At the HSE06-D3(BJ)//r2SCAN+rVV10 level, a neutral C atom on N's site in H-covered GaN(0001)-2×2 with N adatoms (1.05 nm² cell) (remark: r2SCAN+rVV10 missed its lab check; includes a rearrangement of the surface; the polar slab has an unscreened field) shows a segregation energy from the sixth atomic layer to an adatom's place (negative if favourable) of -1.04 eV.
At the r2SCAN ΔSCF level, an N atom (bonded to 1 H at 1.04 Å and 3 Ti at 2.15 to 2.29 Å; bonded to the added H; 2.1 Å into the electrode from the electrode's outer plane) at interstitial H (2.7 Å into the electrode from the electrode's outer plane) in a stack of monoclinic HfO2(010) between TiN(001) electrodes with 3.7 more O per nm² (remark: atoms' shifts narrowly missed their lab check; one small model of the interface) shows a N 1s BE (vs. E_F, calibrated to one measured line) of 397.75 eV and an E_B(N 1s) − mean E_B(N 1s, defect-free electrode interior) of 0.59 eV.
At the LDA level, HfO2:Te (Pca2₁, Te on 12.5% of cation sites) (zero external stress, single Hf28Te4O64 SQS cell, concerted ferroelectric switching via tetragonal geometry) (remark: not checked against measurements; the tetragonal structure is distorted) shows a transition-state energy for polarization switching, relative to the initial polar state of 110.0 meV per formula unit, an energy of the switched state relative to the initial state, with the dopant sites unchanged of 1.2 meV per formula unit and a ½ΔP on switching, c-axis component of 47.2 μC/cm².
According to RPBE, Cl on the Si site at the (101) twin boundary in MnP-type NiSi (one impurity atom per 1.01 nm²) (remark: not checked against measurements; the fracture surfaces are metastable) has a Rice-Wang embrittlement energy per solute atom, signed negative for embrittlers and positive for cohesion enhancers, solute at its lowest-energy site on either fracture surface of -3.29 eV.
According to r2SCAN with HSE06 band edges + a polaron self-interaction correction, Na_i in monoclinic ordered Sc0.125Al0.875N (Cm) (ordered phase of the alloy) (remark: a lower state may be missing; such peaks were too low in GaN) has a photoluminescence peak energy for radiative recombination of a valence-band hole with the defect in charge state 0 of 4.16 eV.
At the r2SCAN+rVV10 level, the reaction C4H9S* → C4H8 + SH* at a full inhibitor layer of butanethiol (bound by BuSH → C4H9S* + ½ H2; 6.1 per nm²) on clean (0001) surface of cobalt (A = 1.47 nm² per cell) shows a d_TS(H–S) of the bond formed in the reaction of 1.64 Å, a d_TS(S–C) of the bond cleaved in the reaction of 3.56 Å, a d_TS(C–H) of the bond cleaved in the reaction of 1.31 Å and a lower bound for the imaginary normal-mode frequency of the first-order saddle point of 1611 cm⁻¹.
At the r2SCAN level, polar orthorhombic (space group No. 29) HfO2 co-substituted with Y (3.12% of cation sites) and Gd (3.12% of cation sites) plus compensating O-site vacancies (1.56% of O sites) (fully relaxed, one Hf30YGdO63 special quasirandom structure (SQS), single-domain, x_1 along the long axis and x_3 along P, with P referenced to fluorite) (remark: not checked against measurements) shows a piezoelectric coefficient e33 of -1.27 C/m2, a piezoelectric coefficient e31 of -1.65 C/m2, a piezoelectric coefficient e32 of -1.44 C/m2, a piezoelectric coefficient e15 of -0.27 C/m2 and a piezoelectric coefficient e24 of 0.58 C/m2.
At the PBEsol level, cubic molybdenum (Im-3m) ([-1-11] shear on (112) at fixed hydrostatic p = 4 GPa, other σ_ij relaxed, σ and ε taken with respect to the unsheared state at p) shows a Cauchy shear stress τ under 19.2% shear deformation of 16.8 GPa and a Cauchy shear stress τ under 21% shear deformation of 16.1 GPa.
At the HSE06 + transition-state theory with r2SCAN prefactors level, one H substituting for O in amorphous In2O3 (site mean) (remark: a learned potential made the glass; not checked against measurements; in r2SCAN it would probably ionise first at most sites) shows a log10(k/s⁻¹) of the lowest-barrier metal-to-metal H hop at 100 °C, q = +1 of -10.6, a log10(k/s⁻¹) of the lowest-barrier metal-to-metal H hop at 250 °C, q = +1 of -3.7 and a log10(k/s⁻¹) of the lowest-barrier metal-to-metal H hop at 400 °C, q = +1 of 0.1.
At the r2SCAN+rVV10+SOC level, free-standing Janus WSSe ML (2H) containing Re at one W site (remark: such values missed their lab check) shows a (0/+) CTL above the VBM of 0.92 eV, a (0/+) CTL below the CBM of 0.66 eV, a charge-state transition energy E(+1/0) on the absolute vacuum scale of -4.51 eV, a (-/0) CTL above the VBM of 1.71 eV, a (-/0) CTL below the CBM of -0.13 eV and a charge-state transition energy E(0/-1) on the absolute vacuum scale of -3.72 eV.
According to RPBE//rev-vdW-DF2, the reaction Ru(C6H6)(chd)(g) + 1/2 O2(g) → Ru(s) + 2 C6H6(g) + H2O(g) (chd: 1,3-cyclohexadiene) (remark: this method missed its lab check, putting depositions too far uphill) has an electronic reaction energy ΔE_r of -3.69 eV, a thermodynamic driving force as ΔG of reaction at 200 °C, each gas at 1 bar of -4.79 eV, a thermodynamic driving force as ΔG of reaction at 300 °C, each gas at 1 bar of -5.01 eV and a thermodynamic driving force as ΔG of reaction at 400 °C, each gas at 1 bar of -5.23 eV.
According to transition-state theory on rev-vdW-DF2//r2SCAN+rVV10, the reaction N-H* + Ru(chd)(CO)3 → N-Ru(CO)3(chd·H)* (Ru(chd)(CO)3 = tricarbonyl(1,3-cyclohexadiene)ruthenium) on amorphous Si3N4 film surface with NH2 and NH site densities of 4.3 and 4.3 nm⁻², respectively (1.16 nm² slab cell, gas phase at 10 Pa) (remark: this method missed its lab check on sticking probabilities; a lower path may exist; its edge-sharing tetrahedra may be unusually reactive; one patch of a glass that a learned potential made; the product can fall back, so it assumes a further step that takes 1 s; the slab has a lower form; with estimated vibrations) has a log10 of the site-normalised net rate (s⁻¹) at 150 °C, parallel reactions not considered of -21.5, a log10 of the site-normalised net rate (s⁻¹) at 250 °C, parallel reactions not considered of -20.0, a log10 of the site-normalised net rate (s⁻¹) at 350 °C, parallel reactions not considered of -19.0 and a log10 of the site-normalised net rate (s⁻¹) at 450 °C, parallel reactions not considered of -18.2.
According to PBEsol, the band of the bend of OH bonded to Hf (one mode per cell) at the reacting site before the step O-H* + MoO2Cl2 → O-MoO2Cl* + HCl on hydroxyl-terminated monoclinic HfO2(-111) with 2.3 terminal and 2.3 bridged OH per nm² (in-plane cell area of 1.3 nm²) (remark: not checked against measurements) has a per-cell infrared absorption intensity for light polarized normal to the surface of 16 km/mol.
At the binary-encounter-Bethe (BEB) theory on Hartree-Fock orbitals with an ωB97M-V threshold level, gaseous NiHF (name: fluorohydridonickel) (remark: not checked against measurements; its ionization threshold is unsure; Hartree-Fock's electronic state may differ from DFT's) shows a maximum total EI cross section of 4.26 Å² and an electron energy at the ionization cross section maximum of 106 eV.
According to r2SCAN, wurtzite AlN with Zn on 8.33% of the cation sites and Si on 8.33% of the cation sites ((0001) film at +2% biaxial strain, one quasi-random Al40Zn4Si4N48 cell, lowest unconstrained path found for polarization reversal in 48 formula units) (remark: not checked against measurements) has a transition-state energy for polarization switching, relative to the initial polar state of 78.8 meV per formula unit.
At the HSE06 level, Ni_Zn in zinc-blende ZnSe (F-43m) (spin-polarized, total moment 2 μB at charge state 0 and 1 μB at charge state -1) (remark: such energies were too low in their lab check) shows a vertical emission energy for radiative electron capture at charge state 0 of 0.41 eV, a vertical photoionization energy for electron emission from charge state -1 of 0.82 eV, a vertical emission energy for radiative capture of a hole by the defect in charge state -1 of 1.60 eV and a vertical photoionization energy for hole emission from charge state 0 of 2.01 eV.
According to ωB97X-D3(BJ), the product complex of the vapor-phase ligand redistribution MoF5 + Si2H6 → MoHF4 + SiH3SiH2F (doublet state) has a Si-F internuclear distance for the bond formed in going from reactants to products of 1.66 Å and a Mayer bond order of the Si–F bond formed in the reaction of 0.86.
At the r2SCAN level, beta-calcium digermanide (r2SCAN-relaxed structure) shows a Sharvin conductance per unit area through the (0001) plane of 0.0568 ×10¹⁵ S/m², a Sharvin conductance per unit area through the (10-10) plane of 0.0756 ×10¹⁵ S/m², a Sharvin conductance per unit area through the (11-20) plane of 0.0757 ×10¹⁵ S/m² and a Sharvin conductance per unit area through the (10-11) plane of 0.0760 ×10¹⁵ S/m².
According to HSE06 on r2SCAN geometries, an O atom (bonded to 4 In at 2.07 to 2.33 Å) (the lower in coupling of 2 such) in a-InGaZnO (In:Ga:Zn = 10:1:1) (defect-free, melt-quenched sample 3) (remark: such values missed their lab check; a learned potential made the glass) has a ¹⁷O quadrupolar coupling constant C_Q of -3.22 MHz.
According to ωB97M-V//ωB97X-D3(BJ), gaseous ReCl3 (name: rhenium trichloride) (remark: not checked against measurements) has an ionisation energy (vertical) of 8.99 eV, an ionization energy (adiabatic) of 8.33 eV and a vertical electron affinity of 2.56 eV.
At the r2SCAN+rVV10 level, a free-standing (101) film of 8 cation layers cut from polar orthorhombic (Pca21) ZrO2 (polar axis c, at -3% biaxial strain, bare, faces named by its polarization as cut) (remark: not checked against measurements; the film left that phase as it relaxed, and what it became depends on the search) shows a ⟨d_M–O⟩ for μ_2-O at the positive polar surface of 2.05 Å, an avg. Bader charge of O (CN = 2, +P surface) of -1.24 e, a ⟨d_M–O⟩ for μ_3-O at the positive polar surface of 2.15 Å and an avg. Bader charge of O (CN = 3, +P surface) of -1.30 e.
At the ωB97X-D3(BJ) level, the gas-phase silylation Ta(CH3)3Cl2 + Si2H6 → Ta(SiH3)(CH3)3Cl + SiH3Cl shows a ΔS_rxn at 298 K and 1 bar of 0.2 J/(mol K) and a ΣZPE(products) − ΣZPE(reactants) of 2.2 kJ mol⁻¹.
According to HSE06 on r2SCAN geometries, a Ga atom (bonded to 4 O; 2.68 Å from the defect) at an O vacancy holding one H (charge +1; as H on metal; the missing O was bonded to 3 Ga; nearest metals Ga at 1.7 Å, Ga at 2.0 Å, Ga at 2.7 Å, Zn at 3.2 Å and Zn at 3.2 Å) in gallium zinc oxide (amorphous, 1 Ga per 1 Zn) (remark: such values missed their lab check; a learned potential made the glass) has a ⁷¹Ga C_Q of 21.3 MHz.
At the DD-r2SCAN level, N on Si's site next to a vacancy of Si in diamond cubic Si (Fd-3m) (in its lowest form at each charge) shows a relaxation volume of the defect with charge 0 of -33.0 Å^3, a (dE_f/dε_∥)_min over orientations, (001) biaxial strain, tension positive, q = 0 of 209 meV/%, a max. slope of formation energy vs. (001) biaxial tensile strain across orientational variants of the defect, charge 0 of 355 meV/%, a dE_f/dε for uniaxial stress ∥ [110] (ε > 0 in tension, q = 0, min. over orientations) of 17 meV/% and a dE_f/dε for uniaxial stress ∥ [110] (ε > 0 in tension, q = 0, max. over orientations) of 315 meV/%.
According to HSE06, Li_i in monoclinic gallia (lowest-energy state along the hop path) (remark: not checked against measurements) has a minimum principal component of the elastic dipole tensor, charge state +1, Fermi level at the valence band maximum (positive for expansion) of 0.9 eV, an elastic dipole P_mid (intermediate eigenvalue, positive for outward expansion of the crystal), charge +1, E_F = VBM of 4.7 eV and a most positive principal value of the elastic dipole tensor for charge state +1, Fermi level pinned at the VBM (positive for an expansive defect) of 10.9 eV.
According to r2SCAN, H_i–Si_As in cubic gallium(III) arsenide (charge 0, nearly C3v symmetry, local vibrational mode: the 3rd highest of 6, mainly a stretch of Ga-Si) has a harmonic frequency shift on replacing the defect's hydrogen with deuterium of -1.5 cm⁻¹, a harmonic H/D frequency ratio with the defect's H replaced by D of 1.004 and a change in harmonic wavenumber when the defect's silicon-28 atom is replaced by silicon-30 of -10.7 cm⁻¹.
At the HSE06-D3(BJ)//r2SCAN+rVV10 level, the etch step (*O)4Si + HF(g) + NH3(g) → (*O)3SiF + *OH + NH3(g) (HF breaking the Si-O back bond, with NH3 as the proton's relay) on bare α-quartz SiO2(0001), closed by siloxane bridges (simulation cell of 1.44 nm²) (remark: one edge is a state of the slab's back; the saddle covers only part of the step) shows a calculated E_g of the thin slab at the TS, surface states included of 7.33 eV.
At the LAK level, tetragonal AgLi2Sn2 (I41/amd) (r2SCAN-relaxed structure) shows a Sharvin conductance per unit area through the (001) plane of 0.259 ×10¹⁵ S/m², a Sharvin conductance per unit area through the (100) plane of 0.370 ×10¹⁵ S/m², a Sharvin conductance per unit area through the (110) plane of 0.350 ×10¹⁵ S/m², a Sharvin conductance per unit area through the (101) plane of 0.370 ×10¹⁵ S/m² and a Sharvin conductance per unit area through the (111) plane of 0.350 ×10¹⁵ S/m².
According to r2SCAN, an In atom (bonded to 5 O; to 6 O without the defect; 2.61 Å from the defect) at an O vacancy holding one H (charge +1; as H on metal; the missing O was bonded to 2 In and 2 Zn; nearest metals Zn at 1.8 Å, Zn at 2.3 Å, In at 2.5 Å, In at 2.6 Å and Zn at 2.8 Å) in amorphous In-Zn oxide (In:Zn = 1:3) (remark: such values missed their lab check, which had only other elements; a learned potential made the glass) has a ¹¹⁵In nuclear quadrupole coupling constant (C_Q) of 346 MHz and a η_Q of 0.12.
According to r2SCAN-D4/SMD//B3LYP-D4, the aqueous cleavage of the Si-N bond of SiCl(OH)2-NHSiH3 (a cluster model of nitride with leftover Cl) by acid hydrolysis with H3O⁺ (3 further explicit waters, etchant at 1 mol/L, associative path) (remark: this method missed its lab check; the change with temperature is unreliable; ωB97M-V's Si-N barriers are far below those from measured etch rates) has a log₁₀(k_TST/s⁻¹) per bond (80 °C, [etchant] = 1 M) of 2.9 and a log₁₀(k_TST/s⁻¹) per bond (160 °C, [etchant] = 1 M) of 2.9.
At the optB88-vdW//rev-vdW-DF2 level, Al(CH3)3 adsorbed on Al/Ni-terminated NiAl(110) (remark: the same calculation in rev-vdW-DF2 missed its lab check on binding energies) shows a harmonic-oscillator adsorption free energy at 10 Pa, 200 °C of 0.42 eV, a harmonic-oscillator adsorption free energy at 10 Pa, 300 °C of 0.69 eV and a harmonic-oscillator adsorption free energy at 10 Pa, 400 °C of 0.95 eV.
According to optB88-vdW//rev-vdW-DF2, the reaction 10/3 RhAl(s) + Rh(Me-amd)(CO)2(g) → 2/3 Al2O3(s) + 2 AlN(s) + 13/3 Rh(s) + 15/4 C(s) + 9/4 CH4(g) (Me-amd: N,N'-dimethylacetamidinate) (remark: this method missed its lab check, putting depositions too far uphill) has an electronic reaction energy ΔE_r of -9.51 eV, a thermodynamic driving force as ΔG of reaction at 200 °C, each gas at 1 bar of -9.48 eV, a thermodynamic driving force as ΔG of reaction at 300 °C, each gas at 1 bar of -9.44 eV and a thermodynamic driving force as ΔG of reaction at 400 °C, each gas at 1 bar of -9.39 eV.